At the r2SCAN level, CdSe:I (wurtzite, P63mc) with I_Se on 6.25% of the Se sublattice, 1.1×10²¹ cm⁻³ (periodic array of neutral dopants, at the undoped r2SCAN+rVV10 lattice, no spin-orbit coupling) (remark: the same calculation in HSE06 missed its lab check) shows a computed doping-induced band gap change between the host-like band edges of -0.010 eV.
According to HSE06 on r²SCAN geometries, Zn2SnO4 (P4122) with Al on 6.25% of the Zn sites (1.5×10²¹ cm⁻³) (periodic array of neutral dopants, site beside 6 O, at the undoped r2SCAN lattice, site symmetry 2, no spin-orbit coupling) (remark: this method missed its lab check) has a computed doping-induced band gap change between the host-like band edges of -0.172 eV.
At the r2SCAN level, Sn_Ga-substituted α-Ga2O3 (R-3c) at an Sn fraction of 1.56% on the Ga site, 6.5×10²⁰ cm⁻³ (periodic array of neutral dopants, at the undoped r2SCAN lattice, no spin-orbit coupling) (remark: the same calculation in HSE06 missed its lab check) shows a computed doping-induced band gap change between the host-like band edges of -0.042 eV.
At the LAK on r²SCAN geometries level, cubic BN (F-43m) containing 5.3×10²¹ cm⁻³ substitutional Se on N sites (6.25% site fraction) (periodic array of neutral dopants, at the undoped r2SCAN lattice, no spin-orbit coupling) (remark: the same calculation in HSE06 missed its lab check) shows a computed doping-induced band gap change between the host-like band edges of -0.809 eV.
According to r2SCAN, GaAlAs2 (P-4m2) with Zn on 3.12% of the Ga sites (3.4×10²⁰ cm⁻³) (ordered alloy, periodic array of neutral dopants, at the undoped r2SCAN lattice, no spin-orbit coupling) (remark: the same calculation in HSE06 missed its lab check) has a computed doping-induced band gap change between the host-like band edges of -0.015 eV.
According to TASK on r²SCAN geometries, MgZnO2 (Pmc21) with 6.25% of the Mg sites occupied by Ce (1.3×10²¹ cm⁻³) (ordered alloy, periodic array of neutral dopants, at the undoped r2SCAN lattice, no spin-orbit coupling) (remark: the same calculation in HSE06 missed its lab check) has a computed doping-induced band gap change between the host-like band edges of -0.059 eV.
At the TASK on r²SCAN geometries level, Ta-doped InGaZnO4 (R3m, 6.25% of Zn sites, 7.7×10²⁰ cm⁻³) (crystal with Ga and Zn in separate layers, periodic array of neutral dopants, at the undoped r2SCAN lattice, site symmetry m, no spin-orbit coupling) (remark: the same calculation in HSE06 missed its lab check) shows a computed doping-induced band gap change between the host-like band edges of -0.070 eV.
At the r2SCAN level, InGaZnO4 in the R3m structure with 11.1% V occupancy of the Zn positions (dopant density 1.4×10²¹ cm⁻³) (crystal with Ga and Zn in separate layers, periodic array of neutral dopants, at the undoped r2SCAN lattice, no spin-orbit coupling) (remark: the same calculation in HSE06 missed its lab check) shows a computed doping-induced band gap change between the host-like band edges of 0.187 eV.